We ran HSE06 on monoclinic PbCaI₄ (C2/m) and found that its calculated bandgap is 3.41 eV.

We ran HSE06 on monoclinic Ti₂K₂O₅ (C2/m) and found that its calculated bandgap is 5.04 eV.

When tetragonal Zn₉Se₈Cl₂ (P4₂/nmc) is calculated with r²SCAN+rVV10, the calculated bandgap is 2.04 eV.

When Re3MnGa2Al2Si4 (P4mm) is calculated with HSE06, the calculated bandgap is 0.99 eV.

When tetragonal Au₂BeO₄ (P4/nmm) is calculated with r²SCAN+rVV10, the calculated bandgap is 1.72 eV.

When monoclinic Na₃BN₂ (P2₁/c) is calculated with HSE06, the calculated bandgap is 2.89 eV.

When monoclinic TcTi₁₅Pb₈O₃₉N (Cm) is calculated with r²SCANh, the calculated bandgap is 2.16 eV.

When orthorhombic BeMg₉ (Pmmn) is calculated with HSE06, the calculated bandgap is 0.00 eV.

When rhombohedral Al₄B₆O₁₅ (R3) is calculated with DD-RSH-CAM, the calculated bandgap is 10.48 eV.

We ran r2SCAN on orthorhombic Ni₃Co₅ (Cmmm) and found that its calculated bandgap is 0.00 eV.

When tetragonal HgB₁₈As₄P₁₆ (P-42m) is calculated with HSE06, the calculated bandgap is 0.81 eV.

We ran r2SCAN on chalcopyrite ZnSiN₂ and found that its calculated bandgap is 3.76 eV.

We ran HSE06 on orthorhombic U₂MnN₃ (Immm) and found that its calculated bandgap is 0.00 eV.

We ran HSE06+D3 on trigonal SeS (P3₂21) and found that its calculated bandgap is 2.26 eV.

When tetragonal MnNiF₈ (P-42₁m) is calculated with r²SCAN+rVV10, the calculated bandgap is 1.23 eV.

When BaSnF6 (R-3) is calculated with HSE06, the calculated bandgap is 7.85 eV.